Computed values

monoclinic EuSbO4 (space group P2_1/c, No. 14) by r²SCAN → volume 12.9 Å^3/atom
chalcopyrite-ordered In0.5Ga0.5As by HSE06 → calculated energy band gap 0.85 eV; vs experiment: In0.5Ga0.5As (alloy): band gap 0.8 eV (polycrystal, 100 K, direct, n = 5e16 to 2.5e18 cm-3, photoconductivity)
Y2Mg2Si2Te (space group R3m), (10-14) surface by r2SCAN+rVV10 (remark: may be polar) → specific surface energy 0.97 J/m²
MnFeCo2 (space group Fm-3m), (210) surface by r²SCAN → specific surface energy 2.68 J/m²
tetragonal La2IrO4 (space group I4/mmm, No. 139) by r²SCAN (remark: the magnetic order is undecided) → magnetic moment per atom 0.14 μB/atom
tetragonal La6Sc4Ga5BO24 (space group I-4c2, No. 120) by HSE06 → magnetic moment per atom 0.00 μB/atom
TlSrPb3V3O12 (space group P-1), (001) surface, slab: large by the study of adsorption in HSE06+D4 (starting from r2SCAN's structures) → OH adsorption energy (HSE06+D4) 1.82 eV
SiS2 (space group P-3c1) by HSE06 → calculated energy band gap 2.27 eV
triclinic Sc17Ti4Ta4C21 (space group P-1, No. 2) by r²SCAN → incompressibility 147 GPa
orthorhombic ThU3C4 (space group Cmmm, No. 65), (201) surface plane by r²SCAN → specific surface energy 1.03 J/m²
tetragonal Nb5Ge3, face: (0 0 1) by r2SCAN, with faces that a learned potential relaxed and DFT didn't → energy of formation of a 5 nm nanocrystal based on surface slabs optimised with an ML potential instead of DFT -0.233 eV/atom
monoclinic TlNdP2S7 (space group P2_1/c, No. 14) by HSE06 (remark: 4f levels left out) → calculated minimum vertical gap between the valence and conduction bands 3.36 eV, calculated electronic band gap Eg with SOC included 3.32 eV
BeSnP2 (space group I-42d) by r2SCAN+rVV10 → D_calc 4.00 g/cc, energy above the convex hull of competing phases 0 meV atom⁻¹, cohesive energy 3.91 eV/atom
YAlO3 (space group Pnma) by r²SCAN → D_calc 5.34 g/cc, energy above the convex hull of competing phases 0 meV atom⁻¹; vs experiment: density 5.37 g/cm³ (298 K, Ce-activated)
GaTiO3F (space group P4/m), (100) surface by r²SCAN → specific surface energy 0.59 J/m²
monoclinic K4Na14Ba9O18 (space group C2/m, No. 12), (001) surface plane by band alignment in G0W0 (on r2SCAN's bands) → G₀W₀ ionization energy (IE) of the lowest-energy facet 3.02 eV, EA (G0W0) -1.67 eV
Mo2Pd (space group P-1) by r²SCAN → incompressibility 237 GPa
monoclinic BaPbSe2 (space group C2/c, No. 15) by HSEsol → calculated minimum vertical gap between the valence and conduction bands 2.17 eV, D_calc 6.38 g/cc, energy above the convex hull of competing phases 15 meV atom⁻¹
tetragonal ZnBeSe2 (space group P-4m2, No. 115) by r2SCAN+rVV10 → incompressibility 74 GPa
monoclinic Zn7Sb16TeF64 (space group C2/m, No. 12) by rev-vdW-DF2 → magnetic moment per atom 0.00 μB/atom
LaHfN2 (space group R-3m) by r²SCAN → volume 14.3 Å^3/atom
monoclinic Cu16Cd8RuSi7Te8S24 (space group Cm, No. 8) by r2SCANh → D_calc 4.92 g/cc, energy above the convex hull of competing phases 83 meV atom⁻¹
tetragonal ordered Sn0.75Ge0.25O2 (space group P-42_1m, No. 113) by r²SCAN → D_calc 6.77 g/cc, energy above the convex hull of competing phases 25 meV atom⁻¹, cohesive energy 4.82 eV/atom
rhombohedral In3AsS3 (space group R-3m, No. 166) by the study of doping limits (r2SCAN+rVV10, against HSE06's band edges) → p-type Fermi-level pinning energy above the valence-band maximum 1.12 eV, n-type doping limit below the CBM -1.05 eV